DFT results

Compound & Symmetry & Case & Functional & Remark & Result \\
\hline
Ir2ZnAl & P4/mmm & - & DFT-PBEsol & - & a-axis lattice constant 2.984 Å; cell length c 5.991 Å \\
Co3Ni5 & Pmm2 & neutral Co-on-Ni antisite (site 5 of 5), 32-atom cell & optPBE-vdW & - & DOS within ~0.4 eV of EF 1.236 states/eV per atom; spin polarization ratio near the Fermi energy -64.56 %; total spin moment per cell 32.61 μ_B; maximum spin magnetic moment on a single atom 1.661 μ_B \\
WPt2(001) surface & Cmcm, orthorhombic & 11.3 Å film & r²SCAN+SOC & - & DOS within ~0.2 eV of EF 0.510 states/eV per atom \\
CaAgAl6 & P4/mmm, tetragonal & neutral Vac_Al (4-fold site), 32-atom cell & DFT-PBEsol & - & DOS within ~0.4 eV of EF 0.291 states/eV per atom \\
InGaS2Se(010) surface & Cm, monoclinic & 3.8 Å film & DFT-HSE06 & - & surface energy σ 0.28 J/m^2 \\
Ti4TaFe5(110) surface & P4/mmm, tetragonal & 6.2 Å film & DFT-PBEsol & - & E_vac − EF 4.58 eV \\
RbKPdBr4 & Pmmm, orthorhombic & - & DD-r²SCANH & - & calculated energy gap between occupied and unoccupied states 4.290 eV \\
MgRuO4 & - & (001) film, about 8 Å thick ({101} on the underlying tetragonal axes), with Se for the outermost O & DFT-r2SCAN & doubtful & E_vac − EF 5.97 eV \\
TiMnGe & Ima2 & Sc substituting for Ti (11-fold site), 1 in 12 & DFT-r2SCAN & doubtful & substitution energy E_sub -0.14 eV \\
In3Ga5P2Sb6 & Pmm2, orthorhombic & As_P (next to 2 Ga and 2 In), 1 in 4 & DFT-PBEsol & - & substitution energy E_sub -0.07 eV \\
Ga6P3AsSb2 & P3m1, trigonal & Ge_Sb (site 2 of 2), 1 in 6 & DFT-r2SCAN & - & substitution energy E_sub 0.13 eV \\
Ta5VSi2 & P-4m2, tetragonal & - & DFT-r2SCAN & - & E_form -0.30 eV atom⁻¹ \\
Mg3Zn4O7 & C2 & N substituting for O (site 3 of 4), 1 in 14 & DFT-HSE06 & doubtful: it includes the strain energy of another functional's geometry & substitution energy E_sub 5.49 eV \\
VW8 & I4/mmm, tetragonal & - & PET-OMat-S (machine-learned potential) & - & E_form -0.04 eV atom⁻¹ \\
Fe7PtNi6 & P4/mmm, tetragonal & - & DFT-HSE06 & doubtful: it relaxed to a cell whose proportions differ from the given one's by over 8% & elastic stiffness c13 132.0 GPa; elastic stiffness c33 268.5 GPa; elastic stiffness c44 70.62 GPa; maximum spin magnetic moment on a single atom 3.455 μ_B; νH 0.310 \\
In2AlAs3 & P-3m1, trigonal & - & MACE-MPA-0 (machine-learned potential) & - & E_form -0.10 eV atom⁻¹ \\
Ti2Pt3Se10 & C2/m, monoclinic & sheet, 2 layers & DFT (LDA) & - & ionization potential (IP) 5.42 eV \\
Nb2GaN & P6_3/mmc, hexagonal & - & PET-OMAD-S (machine-learned potential) & - & Voigt–Reuss–Hill shear modulus 79.24 GPa; VRH Young's modulus 207.5 GPa; elastic stiffness c11 248.7 GPa; elastic stiffness c12 105.8 GPa; elastic stiffness c13 171.3 GPa; elastic stiffness c33 273.4 GPa \\
SrHfPt & P4/nmm, tetragonal & Zr_Hf, 1 in 8 & r²SCAN+SOC & - & DOS within ~0.4 eV of EF 0.863 states/eV per atom \\
Y4Ni2SiGe3 & Cm, monoclinic & - & OFR2 & doubtful: it includes the strain energy of another functional's geometry & alloy formation enthalpy from the C2/m parent compounds Y2NiSi2 and Y2NiGe2 6.420 meV per atom \\
Au4GeP10 & R3m & neutral Au vacancy (4-fold site), 30-atom cell, from the pure elements & DFT-r2SCAN & - & ΔEf 1.09 eV \\
NbMo4Pt2Cu & P-4m2, tetragonal & Pd_Cu, 1 in 4 & MACE-MPA-0 (machine-learned potential) & - & substitution energy E_sub -0.55 eV \\
Cr3GaHfSe8 & R3m, rhombohedral & neutral Vac_Cr, 26-atom cell, from the pure elements & DFT-PBEsol & - & ΔEf 2.58 eV \\
ICl & Cmcm & Te substituting for I, 1 in 16 & DD-r²SCANH & - & calculated largest eigenvalue gap in the neighborhood of the Fermi level 2.036 eV; calculated energy gap between occupied and unoccupied states 2.036 eV; total spin moment per cell 1 μ_B; maximum spin magnetic moment on a single atom 0.638 μ_B \\
La4PdPSeS & P2/m & - & DFT-HSE06 & - & longitudinal wave speed cL in a polycrystal 4.413 km/s; transverse wave speed cT in a polycrystalline solid 2.380 km/s; Debye temperature from elastic wave velocities 262.5 K \\
FeGa3 & P4_2/mnm, tetragonal & Co_Fe, 1 in 8 & DFT-PBEsol & - & substitution energy E_sub -0.03 eV \\
Ti8Ni2CuAg & I4/mmm, tetragonal & - & DFT-PBEsol & - & longitudinal wave speed cL in a polycrystal 5.954 km/s; transverse wave speed cT in a polycrystalline solid 3.075 km/s; Debye temperature from elastic wave velocities 416.0 K \\
double perovskite Sr2AlNbO6 & - & Co_Nb, 1 in 4 & DFT-r2SCAN & - & total spin moment per cell 2 μ_B; maximum spin magnetic moment on a single atom 1.342 μ_B \\
Ba3SeF3 & R-3, rhombohedral & As_Se, 1 in 4 & DFT (LDA) & - & total spin moment per cell 0.978 μ_B; maximum spin magnetic moment on a single atom 0.102 μ_B \\
Ga6P5Sb & P3m1, trigonal & neutral Vac_Sb, 48-atom cell, from the pure elements & BEEF-vdW & doubtful: it includes the strain energy of another functional's geometry & ΔEf 0.53 eV \\
Si5Ge2Sn3 & Imm2, orthorhombic & - & rVV10 & - & calculated energy gap between occupied and unoccupied states 0.000 eV \\
Sc3PTe & P2_1/m, monoclinic & - & DFT-PBEsol & - & average volume per atom 21.0 Å^3/atom \\